Formula & Space group & Theory & Bulk elastic modulus [GPa] \\
\hline
WMoSi$_4$ & Cmmm, orthorhombic & PET-OMat-S (machine-learned potential) & 209 \\
AgCo & P-6m2, hexagonal & MACE-MPA-0 (machine-learned potential) & 135 \\
Zn$_5$MgO$_6$ & Cm, monoclinic & DFT-PBE & 126 \\
Zr$_2$HfN$_3$ & P-3m1, trigonal & DFT-PBEsol & 275 \\
Al$_4$NiCo$_2$Pt & P4/mmm, tetragonal & SevenNet-l3i5 (machine-learned potential) & 180 \\
In$_2$ZnTeSe$_3$ & Cm, monoclinic & PET-OMat-S (machine-learned potential) & 28 \\
Al$_5$PSb$_2$As$_2$ & Cm, monoclinic & PET-OMat-S (machine-learned potential) & 61 \\
CdZnMgO$_3$ & Cm, monoclinic & MACE-MPA-0 (machine-learned potential) & 104 \\
HfNbC2 & P-6m2 & SevenNet-l3i5 (machine-learned potential) & 290 \\
PbSnSi$_4$Ge$_6$ & Cm, monoclinic & GFN1-xTB (tight binding) & 71 \\
SnPb$_3$Ca$_2$Sb$_2$ & P-4m2, tetragonal & PET-OMat-S (machine-learned potential) & 38 \\
Ru$_2$NbTa & P4/mmm, tetragonal & MACE-MPA-0 (machine-learned potential) & 202 \\
LaYO2I2 & Imma & SevenNet-l3i5+D3(BJ) (machine-learned potential) & 31 \\
Hg$_2$CdZn$_3$S$_6$ & P1, triclinic & PET-OMat-S (machine-learned potential) & 58 \\
HfZrTi6O16 & P1 & MACE-MPA-0+D3(BJ) (machine-learned potential) & 164 \\
Sn$_5$Si$_7$ & Cm, monoclinic & SevenNet-l3i5 (machine-learned potential) & 56 \\